{"compound": "Mg2ZnGa intermetallic", "space_group": "Amm2, orthorhombic", "method": "r2SCAN", "formation energy [eV/atom]": -0.13}